[optB88-vdW//rev-vdW-DF2] CH2CCHCH* dissociation to CH2CCHC* + H* at the (111) surface of iridium (remark: the same calculation in rev-vdW-DF2 missed its lab check): activation energy (Ea) relative to the adsorbed reactant state = 0.56 eV
[optB88-vdW//rev-vdW-DF2] CH3NH(ads) → CH3(ads) + NH(ads) on Al3Ta(110) with Al termination (remark: the same calculation in rev-vdW-DF2 missed its lab check; the program warned about an electronic state): activation energy (Ea) relative to the adsorbed reactant state = 1.98 eV
[RPBE//rev-vdW-DF2] elementary step Mo(PF2)2(PF3)2* + * → Mo(PF2)(PF3)2* + PF2* on Mo(110) (remark: an earlier saddle may be higher): activation energy (Ea) relative to the adsorbed reactant state = 0.59 eV
[rev-vdW-DF2] the reaction CCHCHCHCO* → CCHCHCHC* + O* on Rh(111) precovered with 7.9 O per nm², 1.01 nm² cell (remark: this method missed its lab check on clean surfaces' barriers; the layer rearranges into a higher form than its reference, and a lower one may exist; the barrier may be too high, as the path starts above the reactants' lowest state; the search may have missed a lower arrangement of the layer): activation energy (Ea) relative to the adsorbed reactant state = 2.04 eV, Ea,rev (from separately adsorbed products) = 1.33 eV
[optB88-vdW//rev-vdW-DF2] RuH(PF2)2(PF3)2* dissociation to Ru(PF2)2(PF3)2* + H* at the (0001) surface of ruthenium (remark: the same calculation in rev-vdW-DF2 missed its lab check; a bond is so stretched that an adsorbate may be little more than its pieces): activation energy (Ea) relative to the adsorbed reactant state = 0.06 eV
[rev-vdW-DF2] dissociation of adsorbed CH3C(CH3)NCH into CH3C(CH2)NCH* and H* on Si-terminated CoSi2(111) (remark: this method missed its lab check): activation energy (Ea) relative to the adsorbed reactant state = 0.99 eV
[RPBE//rev-vdW-DF2] *MoO(HCl)(NH2)Cl → *MoO(NH2)Cl + *HCl on β-Mo2N(001) (Mo/N-terminated): activation energy (Ea) relative to the adsorbed reactant state = 0.27 eV
[optB88-vdW//rev-vdW-DF2] splitting of adsorbed cyclo[CH(SiCl3)CHCHCHCH] into adsorbed Cp and adsorbed SiCl3 on the Ni/Si-terminated (111) facet of NiSi (remark: the same calculation in rev-vdW-DF2 missed its lab check): activation energy (Ea) relative to the adsorbed reactant state = 1.28 eV, TS energy vs. gas-phase reactant = -0.62 eV
[rev-vdW-DF2] elementary step SiH3F* + * → SiH2F* + H* on tetragonal MoSi2(112) with Si termination (remark: this method missed its lab check): activation energy (Ea) relative to the adsorbed reactant state = 0.30 eV, TS energy vs. gas-phase reactant = 0.02 eV
[rev-vdW-DF2] splitting of chemisorbed SiCl3 into adsorbed SiCl2 and a chlorine adatom on Si-terminated C54-type TiSi2(111) (remark: this method missed its lab check): activation energy (Ea) relative to the adsorbed reactant state = 0.19 eV
[optB88-vdW//rev-vdW-DF2] CF3C(O)CC(O)O* dissociation to CF3C(O)CCO* + O* at the (111) surface of copper (remark: the same calculation in rev-vdW-DF2 missed its lab check): activation energy (Ea) relative to the adsorbed reactant state = 0.51 eV
[optB88-vdW//rev-vdW-DF2] dissociation of adsorbed CH3CH into CH3C* and H* on Si-terminated NbSi2(10-12) (remark: the same calculation in rev-vdW-DF2 missed its lab check): activation energy (Ea) relative to the adsorbed reactant state = 0.53 eV